{"compound": "Li2IrCl6", "space_group": "R-3", "system": "sheet, 2 layers", "method": "HSE06", "magnetic moment [μB per atom]": 0.11}
{"compound": "PdN2O6", "space_group": "P21/c", "system": "sheet, 1 layer", "method": "r²SCAN+rVV10", "cleavage energy [J/m²]": 0.37}
{"compound": "Cu2MnSiS4", "space_group": "I-42m, #121", "system": "Cu_Si (q = 0), relative to the pure elements, supercell of 32 atoms", "method": "PET-OMat-S (machine-learned potential)", "formation energy [eV]": 1.68}
{"compound": "Ba3LaO4", "space_group": "C2/m", "system": "(010) surface, 3.8 Å film", "method": "PBEsol", "surface energy [J/m²]": 0.51}
{"compound": "LiZnPO4", "space_group": "I-4, #82", "system": "(100)-oriented surface, 11.8 Å slab", "method": "vdW-DF3-opt1", "remark": "doubtful: it includes the strain energy of another functional's geometry", "surface energy [J/m²]": 0.78}
{"compound": "Cu2HgSnSeTe3", "space_group": "Cm", "method": "r2SCAN", "lattice constant a [Å]": 8.715, "lattice constant b [Å]": 8.721, "lattice constant c [Å]": 7.452, "density [g/cm³]": 6.534, "mean distance to the nearest neighbour [Å]": 2.549, "mean distance from Se to its 4 nearest neighbours [Å]": 2.555}
{"compound": "Fe2Pt5Ni3", "space_group": "P4/mmm, #123", "system": "(101)-oriented surface, 10.6 Å slab", "method": "HISS", "calculated band gap [eV]": 0.00}
{"compound": "In3GaTe4", "space_group": "R-3m, #166", "system": "(11-20)-oriented surface, 8.6 Å slab", "method": "HISS", "remark": "doubtful: it includes the strain energy of another functional's geometry", "surface energy [J/m²]": 0.17}
{"compound": "Sc4Rh5In", "space_group": "P4/mmm, #123", "method": "r2SCAN", "volume [Å³ per atom]": 16.5}
{"compound": "Sr2MgS2Br2", "space_group": "I4/mmm, #139", "method": "PET-MAD-S 1.6 (machine-learned potential)", "volume [Å³ per atom]": 27.0}
{"compound": "Sc4S3", "space_group": "Cmmm, #65", "system": "Te_S (site 1 of 2), on 1 of 12 sublattice sites", "method": "LDA", "remark": "doubtful: it includes the strain energy of another functional's geometry", "substitution energy [eV]": 2.80}
{"compound": "GaAl7P8", "space_group": "P-42m, #111", "system": "v_P (q = 0) (next to 3 Al and 1 Ga), relative to the pure elements, supercell of 64 atoms", "method": "r²SCAN+D4", "formation energy [eV]": 4.57}